| formula | space group | system | theory | ΔH_f [eV/atom] |
|---|---|---|---|---|
| Ba2V1.5As0.5O7 | #2 | statistically disordered mixed crystal | DFT-r2SCAN | -2.86 |
| rhombohedral lanthanum cobalt manganese oxide | - | - | r2SCAN+U | -2.84 |
| Ti2.5V1.5O7 | P1 | random alloy | r2SCAN+U | -3.01 |
| N3Zr4 | #12 | - | DFT-r2SCAN | -1.71 |